Calculated properties

bare (0001) face of beta-Si₃N₄, Si atom (bonded to 4 F, and to N of the surface) of intact adsorbed SiF4, coverage 0.67 per nm² by PBEsol ΔSCF on r2SCAN+rVV10 geometries (remark: its lab check passed, but had no case like this; the surface is metastable, as it has a lower form; partly dissociated, with a bond stretched by over 18%; at best metastable, as a reacted form is lower) → Si 2p3/2 core-level binding energy (CLBE, from the surface's pre-adsorption vacuum level, aligned to one measured peak) 110.48 eV, E_B(Si 2p3/2) − E_B(substrate Si 2p3/2) 3.75 eV